First-principles data

triclinic rubidium calcium plutonium oxide (Rb₂CaPu₃O₁₂) [P-1] by r2SCAN+U -> average net Bader charge per Rb atom 0.91 e, average net Bader charge per Ca atom 1.64 e, average net Bader charge per Pu atom 2.76 e, average net Bader charge per O atom -0.98 e
trigonal intermetallic Sc₃HfZn₈ [P3m1] by r²SCAN -> average net Bader charge per Sc atom 1.43 e, average net Bader charge per Hf atom 1.01 e, average net Bader charge per Zn atom -0.66 e
monoclinic SbAs [C2/m] by r2SCAN+rVV10 -> average net Bader charge per Sb atom 0.28 e, average net Bader charge per As atom -0.28 e
tetragonal lanthanum iridium gallium phosphide (LaIr₂GaP) [P4/nmm] by r²SCAN -> average net Bader charge per La atom 1.61 e, average net Bader charge per Ir atom -0.88 e, average net Bader charge per Ga atom 0.35 e, average net Bader charge per P atom -0.19 e